DFT results

We ran LDA (VWN) on YClAt₂ [R3m, No. 160] (at the lattice parameters of LaClAt₂) and found that its calculated E_g^dir is 1.641 eV.
We ran r²SCAN on LuSb₂O₄Cl [P4/mmm, No. 123] and found that its heat of formation is -2.19 eV atom⁻¹.
We ran rev-vdW-DF2 on AgH₄WNTe₄ [I-4, No. 82] and found that its harmonic mean of the directional hole effective masses is 0.616 m0 and its median optical excitation energy is 1.960 eV.
We ran HSE06+D3(BJ) on Bi₂AsSe₂ [C2/m, No. 12] (under 4 GPa pressure) and found that its calculated E_g^dir is 0.343 eV.
When Ga₂TeSe₄ [I4/m, No. 87] (+2% strain along [001], no Poisson relaxation) is calculated with PET-MAD-S 1.6 (machine-learned potential), the strain energy E_s is 2.616 meV atom⁻¹ and the uniaxial stress (+ tensile, − compressive) is 1.554 GPa.
We ran rSCAN on Li2MgSnTe4 [I-4] (remark: doubtful: it includes the strain energy of another functional's geometry) and found that its heat of formation is -0.79 eV atom⁻¹.
We ran r²SCAN on BaCa2Ag2Ga2 [R-3m] (on the lattice of BaCa2Zn2Ga2) and found that its mean NN distance is 2.895 angstrom and its average of the 3 shortest interatomic distances from the Ag site is 2.658 angstrom.
We ran GAM on SbInF₆ [R-3, No. 148] (remark: doubtful: it relaxed to a cell whose proportions differ from the given one's by over 8%) and found that its harmonic mean of the directional hole effective masses is 1.674 m0, its G_Hill is 15.30 GPa, its E_Hill is 33.01 GPa, its C11 is 30.23 GPa and its C12 is -8.45 GPa.
We ran PBEsol on D022 VPt3 [I4/mmm] (-0.75% biaxial strain in the (100) plane) and found that its calculated E_g is 0.00 eV.
When ordered Cd₀.₅Hg₀.₅S [R3m, No. 160] (under biaxial strain of -0.75% in the (10-10) plane) is calculated with Stillinger-Weber (force field), the atomic volume is 24.8 Å³/atom.
We ran r²SCAN on RuV [Imma, No. 74] and found that its ρ is 9.450 g/cm³, its mean NN distance is 2.541 angstrom, its lattice parameter along the a axis is 2.961 angstrom, its unit cell dimension b is 4.204 angstrom, its lattice parameter c is 8.583 angstrom and its minimum nearest-neighbour distance for Ru is 2.571 angstrom.
When PbMgS₂ [Pmc2₁, No. 26] is calculated with PBEsol, the lowest optical phonon frequency at Γ (imaginary shown as negative) is 18.82 cm⁻¹, the average ε_∞ is 6.418 and the isotropically averaged refractive index n(λ → ∞) is 2.533.
We ran PBEsol on Ru₄HfGe₃ [Pmmm, No. 47] and found that its DOS near E_F (about ±0.2 eV) is 0.206 states/eV per atom.
We ran HSE06 on Ba3Sr2CaO6 [C2] and found that its calculated E_g is 3.95 eV.
We ran r²SCAN on B2 AlPd [Pm-3m, No. 221] (ε_[111] = -0.5%, uniaxial) and found that its lattice parameter along the a axis is 3.049 angstrom, its ρ is 7.814 g/cm³, its mean NN distance is 2.630 angstrom, its shortest Al–neighbor distance in the first coordination shell is 2.630 angstrom, its longest Al–X distance (X = first-shell neighbor) is 2.644 angstrom and its mean transverse normal strain is 0.130 %. In the lab, unstrained AlPd (CsCl type, Pm-3m) shows a = 3.05 Å. In the lab, unstrained AlPd (cubic, Pm-3m) shows a density of 7.812 g/cm³ (phase stable above 1128 K, X-ray).
We ran HSE06 on rock-salt ScSe (under biaxial strain of -3% in the (111) plane) and found that its DOS near E_F (about ±0.2 eV) is 0.418 states/eV per atom, its mean Fermi velocity ⟨v_F⟩ is 8.676 10⁵ m/s, its strain energy E_s is 13.04 meV atom⁻¹ and its avg. in-plane stress (+ = tension) is -3.031 GPa.
When Zn₄KAs₃ [P4/mmm, No. 123] is calculated with HSE06, the calculated E_g^dir is 0.771 eV.
When Nb₆C₅As [P-31m, No. 162] is calculated with LDA, the DOS near E_F (about ±0.4 eV) is 0.494 states/eV per atom.
We ran HSE06 on Bi₂MgO₆ [P-31m, No. 162] and found that its calculated E_g^dir is 1.752 eV. Experimentally, Bi2MgO6 (P42/mnm) has an optical gap of 1.8 eV (diffuse reflectance).
When C₂N₂O₆S₂ [C2/c, No. 15] (under 1.5 GPa pressure) is calculated with HSE06+D3(BJ), the calculated E_g is 5.34 eV.
When Y5ScPt3Pd3 [Imm2] is calculated with HSE06, the DOS near E_F (about ±0.4 eV) is 0.489 states/eV per atom.
When InGa₄P₂Bi₃ [Imm2, No. 44] is calculated with v2-sregTM, the DOS near E_F (about ±0.2 eV) is 0.090 states/eV per atom.
When MnGaGe [P4/nmm] (-2% biaxial strain in the (001) plane) is calculated with PBEsol+DMFT, the long-time d-shell moment in the paramagnet (maximum over sites) is 1.834 μB and the highest instantaneous on-site magnetic moment of the d electrons is 2.516 μB.
We ran r²SCAN on Ni₆Ru₂Si₃Ge [Pm, No. 6] (under biaxial strain of -0.5% in the (100) plane) and found that its lattice parameter along the a axis is 5.612 angstrom, its unit cell dimension b is 3.594 angstrom, its lattice parameter c is 6.920 angstrom, its ρ is 8.459 g/cm³, its mean NN distance is 2.295 angstrom and its shortest Si–neighbor distance in the first coordination shell is 2.218 angstrom.